DFT results

Compound & Symmetry & Case & Theory & Result \\
\hline
chromium nitride (CrN) & P6_3/mmc, hexagonal & at the lattice parameters of MoN & DFT-PBEsol & net magnetic moment 0.11 μB per atom \\
VPt3Se8 & P-3m1 & +2% uniaxial strain along [1-100] & optB86b-vdW & density of states within about 0.4 eV of the Fermi level 0.392 states/eV per atom; spin polarisation near the Fermi level 41.52 %; largest spin moment on one atom 1.626 μB \\
magnesium mercury iodide (MgHgI4) & P-4m2, tetragonal & - & DFT (LDA) & theoretical smallest direct gap 1.544 eV \\
Ba1 Ca1 I1 N1 & Pmm2, orthorhombic & - & DFT-PBE & density of states within about 0.2 eV of the Fermi level 0.102 states/eV per atom; mean Fermi velocity 2.687 10⁵ m/s \\
C1 Hf3 N3 V1 & Amm2, orthorhombic & FM spin arrangement & DFT-PBE & net magnetic moment 0.12 μB per atom \\
neodymium palladium silicide (NdPd2Si2) & I4/mmm, tetragonal & +2.4% (001) biaxial strain, out-of-plane dimension fixed & WC & net magnetic moment 0.68 μB per atom \\
Ga3 In1 P3 Sb1 & Pmm2, orthorhombic & - & GFN1-xTB (tight binding) & volume 24.3 Å³ per atom \\
S6 Ta1 Te2 W3 & P3m1, trigonal & -0.75% axial strain in the [1-100] direction & DFT-r2SCAN & theoretical band gap 0.00 eV \\